Calculations on ZrSc7Pt4Zn2 (R-3m, No. 166) (far pair) with HISS yield an average DOS within approximately ±0.4 eV of the Fermi level of 0.475 states/eV per atom.

Calculations on a substitutional Ge impurity at the Al site (site 4 of 4) in TiNb2Al9 (Fmmm, No. 69) (1 in 27) with rMS-RPBEl yield an average DOS within approximately ±0.4 eV of the Fermi level of 0.254 states/eV per atom.

With PBEsol, we obtain for a neutral Rh-on-Hf antisite defect in Hf2RhAl3 (R-3m, No. 166) (24-atom cell) an average DOS within approximately ±0.4 eV of the Fermi level of 0.656 states/eV per atom.

Calculations on a substitutional As impurity at the Se site (site 4 of 6) in a sheet of PdZrWSe6 (1 in 18) with LDA yield an average DOS within approximately ±0.4 eV of the Fermi level of 0.286 states/eV per atom.

With r2SCAN, we obtain for Si substituting for Ge (site 4 of 4) in Y3Fe2Ge7 (P2/m) (1 in 14) an average DOS within approximately ±0.4 eV of the Fermi level of 0.537 states/eV per atom.

Calculations on a substitutional Ba impurity at the Hf site (12-fold site) in Hf5Te4 (I4/m, No. 87) (1 in 15) with AM05 yield an average DOS within approximately ±0.4 eV of the Fermi level of 0.609 states/eV per atom.

With HSE06, we obtain for a substitutional Zn impurity at the Al site (site 3 of 5) in Mo2PtAl9 (R3, No. 146) (1 in 36) an average DOS within approximately ±0.4 eV of the Fermi level of 0.317 states/eV per atom.

Calculations on SnGe4C (I-4m2, No. 119) with r2SCAN yield an average DOS within approximately ±0.4 eV of the Fermi level of 0.182 states/eV per atom.

With HSE06, we obtain for a substitutional Ga impurity at the Sn site in LaPt3Sn (P2, No. 3) (1 in 6) an average DOS within approximately ±0.4 eV of the Fermi level of 0.345 states/eV per atom.

With optPBE-vdW, we obtain for VSnS2Se2 (Pm) an average DOS within approximately ±0.4 eV of the Fermi level of 0.538 states/eV per atom, a spin polarisation in the vicinity of the Fermi level of 44.34 % and a maximum spin magnetic moment on a single atom of 0.897 μB.

With r2SCAN, we obtain for Mn2FeAs (F-43m, No. 216) an average DOS within approximately ±0.4 eV of the Fermi level of 0.645 states/eV per atom, a spin polarisation in the vicinity of the Fermi level of -11.95 % and a maximum spin magnetic moment on a single atom of 3.532 μB.

With HSE06, we obtain for the neutral C interstitial in Ti3Co5B2 (P4/mbm, No. 127) (40-atom cell) an average DOS within approximately ±0.4 eV of the Fermi level of 0.266 states/eV per atom.

Calculations on Co substituting for Ni in Li2NiIn (F-43m) (25% Co) with PBEsol yield an average DOS within approximately ±0.4 eV of the Fermi level of 0.523 states/eV per atom, a spin polarisation in the vicinity of the Fermi level of -7.43 %, a net μ_spin per cell of 0.637 μB and a maximum spin magnetic moment on a single atom of 0.826 μB.

Calculations on a neutral H interstitial in MoSn2 (I4/mcm) (24-atom cell) with HSE06 yield an average DOS within approximately ±0.4 eV of the Fermi level of 0.276 states/eV per atom.

With HISS, we obtain for a substitutional Ir impurity at the Ge site in MnCoGe (P63/mmc, No. 194) (1 in 12) an average DOS within approximately ±0.4 eV of the Fermi level of 0.282 states/eV per atom, a spin polarisation in the vicinity of the Fermi level of -8.69 %, a net μ_spin per cell of 56.63 μB and a maximum spin magnetic moment on a single atom of 3.908 μB.

Calculations on the neutral H interstitial in ZrTa2 (Fd-3m, No. 227) (24-atom cell) with N12 yield an average DOS within approximately ±0.4 eV of the Fermi level of 1.641 states/eV per atom.

With PBEsol, we obtain for ScPd2Zn3 (P6/mmm, No. 191) an average DOS within approximately ±0.4 eV of the Fermi level of 0.550 states/eV per atom, a Hill shear modulus of 48.72 GPa, a Hill-averaged Young's modulus of 129.8 GPa, a single-crystal elastic constant C11 of 182.2 GPa, a single-crystal elastic constant C12 of 95.78 GPa and a single-crystal elastic constant C13 of 89.87 GPa.

With r2SCAN, we obtain for SnC (C2/m, No. 12) an average DOS within approximately ±0.4 eV of the Fermi level of 0.255 states/eV per atom.

With SCAN, we obtain for a substitutional Hg impurity at the Al site (site 2 of 5) in NbWAl10 (P312, No. 149) (1 in 40) an average DOS within approximately ±0.4 eV of the Fermi level of 0.371 states/eV per atom.

With rMS-RPBEl, we obtain for a neutral Sc-on-Ga antisite defect in ScCoNiGa (F-43m, No. 216) (32-atom cell) an average DOS within approximately ±0.4 eV of the Fermi level of 0.365 states/eV per atom, a spin polarisation in the vicinity of the Fermi level of 44.74 %, a net μ_spin per cell of 8.107 μB and a maximum spin magnetic moment on a single atom of 1.127 μB.

Calculations on a neutral missing Ru atom in MoRu4Al3 (P4/mmm, No. 123) (32-atom cell) with LAK yield an average DOS within approximately ±0.4 eV of the Fermi level of 0.376 states/eV per atom.

With HSE06, we obtain for Hf2Al2Si2C5 (R3m) an average DOS within approximately ±0.4 eV of the Fermi level of 0.113 states/eV per atom.

With r2SCAN, we obtain for a substitutional Ge impurity at the As site in Ti4N2AsSb (P-6m2, No. 187) (1 in 4) an average DOS within approximately ±0.4 eV of the Fermi level of 0.517 states/eV per atom.

Calculations on In substituting for Ag (8-fold site) in Mg5Ag4Cu (P4/mmm) (1 in 16) with PBEsol yield an average DOS within approximately ±0.4 eV of the Fermi level of 0.282 states/eV per atom.

Calculations on a neutral Ti vacancy in TiNb3C3 (R3m) (28-atom cell) with r2SCAN yield an average DOS within approximately ±0.4 eV of the Fermi level of 0.463 states/eV per atom.

Calculations on PbGe3 (I-42d) with PBEsol yield an average DOS within approximately ±0.4 eV of the Fermi level of 0.113 states/eV per atom.

Calculations on a neutral C interstitial in Ca2Ni4ZnP3 (P-4m2) (30-atom cell) with HSE12s yield an average DOS within approximately ±0.4 eV of the Fermi level of 0.318 states/eV per atom.

Calculations on a neutral Ba vacancy (site 1 of 2) in Ba3NbFe2O9 (P-3m1) (30-atom cell) with HSE06 (remark: doubtful: the average over energy may be far from the value at the Fermi level itself, and can even change the other way) yield an average DOS within approximately ±0.4 eV of the Fermi level of 0.137 states/eV per atom and a spin polarisation in the vicinity of the Fermi level of 31.23 %.

With HSE06, we obtain for Pt2NiCu5 (Pbam, No. 55) an average DOS within approximately ±0.4 eV of the Fermi level of 0.362 states/eV per atom.

With r2SCAN, we obtain for Pt substituting for Fe (14-fold site) in Fe4Al3B2 (P4/mmm) (1 in 16) an average DOS within approximately ±0.4 eV of the Fermi level of 0.293 states/eV per atom.

With LDA, we obtain for a neutral Co-on-Hf antisite in HfCo5 (F-43m) (24-atom cell) an average DOS within approximately ±0.4 eV of the Fermi level of 1.491 states/eV per atom, a spin polarisation in the vicinity of the Fermi level of -62.63 %, a net μ_spin per cell of 29.96 μB and a maximum spin magnetic moment on a single atom of 1.726 μB.

With r2SCAN, we obtain for a sheet of Ti2ZrMoSe8 an average DOS within approximately ±0.4 eV of the Fermi level of 0.271 states/eV per atom, a spin polarisation in the vicinity of the Fermi level of 53.61 % and a maximum spin magnetic moment on a single atom of 1.640 μB.